First-principles data

Al2InN3 in Cm, +1% biaxial strain in the (010) plane by PBEsol -> E_strained − E_unstrained 2.515 meV per atom, half-trace of the in-plane stress tensor (compression negative) 3.459 GPa
SnHfSi2O8 in Pmmm by MACE-MPA-0 (machine-learned potential) (remark: without LO-TO splitting) -> highest phonon wavenumber at q = 0 (without LO–TO splitting) 894 1/cm